Calculations on a ferroelectric Pca2_1 HfO2(111) film sandwiched between Ru(0001) electrodes under short-circuit conditions (6 cation planes thick, hcp Ru strained to fit the film, abrupt single-domain model, polarization counted from cubic fluorite, polarized from bottom to top, with one O vacancy in the outermost layer at the top interface, one per 45 Å², neutral cell) with r2SCAN+rVV10 (remark: not checked against measurements) yield a relaxed vacancy–Ru nearest-neighbor distance of 2.25 angstrom, a relaxed vacancy–O nearest-neighbor distance of 2.18 angstrom and a relaxed vacancy–Hf nearest-neighbor distance of 2.06 angstrom.